Q: What does r2SCAN give for the (211) surface of La<sub>5</sub>Ru<sub>3</sub>Al<sub>2</sub> [I2<sub>1</sub>3] (terminated by La over 2 La)?
A: The work function is 2.64 eV.

Q: What does r2SCAN give for the (10-10) surface of Mn2Ge [P63/mmc] (ending in half a plane of MnGe over MnGe and 2 Mn)?
A: The work function is 4.27 eV.

Q: What does r2SCAN give for the (130) surface of YTi<sub>4</sub>N<sub>6</sub> [Cmcm] (terminated by half a layer of YN over N)?
A: The work function is 2.88 eV.

Q: What does r2SCAN give for the (101) surface of CaYRh<sub>2</sub>Zn [Imm2] (terminated by Zn over Y)?
A: The work function is 3.53 eV.

Task: estimate the r2SCAN result for the (111) surface of CoAl6 [Cmcm] (ending in Al over Al, Al and Al).
Answer: work function 4.16 eV

Q: What does r2SCAN give for the (11-24) surface of BaHgSn [P6<sub>3</sub>/mmc] (terminated by BaHgSn over BaHgSn)?
A: The work function is 3.44 eV.

Task: estimate the r2SCAN result for the (0001) surface of HfCuGa [P6<sub>3</sub>/mmc] (terminated by half a layer of Hf over CuGa).
Answer: work function 3.07 eV

Task: estimate the r2SCAN result for the (001) surface of Sc<sub>2</sub>MgPd<sub>4</sub>Al [P4/mmm] (terminated by 2 Pd over ScAl).
Answer: work function 4.59 eV

Q: What does r2SCAN give for the (001) surface of MgCo<sub>2</sub>B<sub>2</sub> [I4/mmm] (terminated by B over 2 Co)?
A: The work function is 5.18 eV.

Q: What does r2SCAN give for the (110) surface of NiCu<sub>3</sub> [Pm-3m] (terminated by 2 Cu over NiCu)?
A: The work function is 4.62 eV.

Task: estimate the r2SCAN result for the (10-11) surface of CaNbO<sub>3</sub> [R3c] (terminated by O over Nb, O and Ca).
Answer: work function 4.10 eV

Q: What does r2SCAN give for the (100) surface of La21Mn8Sn7C12 [Fm-3m] (ending in half a plane of C over 4 La)?
A: The work function is 2.77 eV.

Q: What does r²SCAN+rVV10 give for the (100) surface of ordered Ba<sub>0.5</sub>Sr<sub>0.5</sub>As<sub>3</sub> [Cm] (terminated by half a layer of As over 2 As and Sr)?
A: The work function is 4.38 eV.

Q: What does r2SCAN give for the (100) surface of Ti2VIr [Ama2] (ending in half a plane of Ti over TiVIr)?
A: The work function is 3.79 eV.

Q: What does r2SCAN give for the (001) surface of Sc<sub>2</sub>Mg<sub>2</sub>AgAu<sub>2</sub>Zn [P-4m2] (terminated by AuZn over ScMg)?
A: The work function is 4.27 eV.

Task: estimate the r2SCAN result for the (110) surface of La8Ir5Pd [I-4] (ending in Pd over Ir).
Answer: work function 3.31 eV

Q: What does r2SCAN give for the (001) surface of Li<sub>2</sub>TaO<sub>3</sub> [Immm] (terminated by Li over O)?
A: The work function is 2.30 eV.

Task: estimate the r2SCAN result for the (110) surface of CuPdRhS<sub>4</sub> [Imma] (terminated by PdRhS<sub>4</sub> over Cu).
Answer: work function 5.62 eV

Task: estimate the r2SCAN result for the InPt4Sm (110) surface [F-43m, cubic] (SmPt2In termination above 2 Pt).
Answer: work function 3.68 eV

Task: estimate the r2SCAN result for the (0001) surface of LaMgPd<sub>2</sub>Ge<sub>2</sub> [P-3m1] (terminated by half a layer of La over Ge).
Answer: work function 2.06 eV

Task: estimate the r2SCAN result for the (101) surface of Y<sub>5</sub>Pt<sub>2</sub>Sb [I4/mcm] (terminated by Y over Pt).
Answer: work function 2.88 eV

Task: estimate the r2SCAN result for the (100) surface of ordered Ge<sub>0.125</sub>Si<sub>0.875</sub> [P-43m] (terminated by GeSi over 2 Si).
Answer: work function 5.18 eV

Q: What does r2SCAN give for the (10-10) surface of Ti<sub>5</sub>Si<sub>3</sub>B [P6<sub>3</sub>/mcm] (terminated by Si over Ti)?
A: The work function is 4.64 eV.

Q: What does r2SCAN give for the (112) surface of Rh<sub>2</sub>FeSb [I4/mmm] (terminated by Rh<sub>2</sub>FeSb over Rh<sub>2</sub>FeSb)?
A: The work function is 4.50 eV.

Q: What does r2SCAN give for the (10-11) surface of Cu<sub>3</sub>Sn [P6<sub>3</sub>/mmc] (terminated by 2 Cu over CuSn)?
A: The work function is 4.42 eV.

Task: estimate the r2SCAN result for the (10-10) surface of ordered Hf<sub>0.5</sub>Zr<sub>0.5</sub>AuGa [P-6m2] (terminated by half a layer of Au over HfZr).
Answer: work function 4.76 eV

Task: estimate the r2SCAN result for the (100) surface of LaCo<sub>5</sub>P<sub>3</sub> [Cmcm] (terminated by LaCo<sub>5</sub>P<sub>3</sub> over LaCo<sub>5</sub>P<sub>3</sub>).
Answer: work function 4.06 eV

Q: What does r2SCAN give for the (101) surface of TiRu<sub>4</sub>Al<sub>3</sub> [I4/mmm] (terminated by half a layer of Ru over Al, Ru, Al, Ru and Al)?
A: The work function is 4.62 eV.

Task: estimate the r2SCAN result for the (011) surface of Ti<sub>3</sub>NiIr<sub>2</sub>GaAl<sub>2</sub> [Amm2] (terminated by half a layer of Ga over Ir).
Answer: work function 4.48 eV

Q: What does r2SCAN give for the (101) surface of Y<sub>5</sub>MgCu<sub>4</sub> [P4/mmm] (terminated by Cu over Y and Cu)?
A: The work function is 3.58 eV.

Task: estimate the r2SCAN result for the (100) surface of Hf4ZrN5 [I4/m] (ending in HfN over HfN and ZrN).
Answer: work function 2.65 eV

Q: What does r2SCAN give for the (001) surface of CoPd2Pt [P4mm] (ending in Pd over Pt)?
A: The work function is 5.10 eV.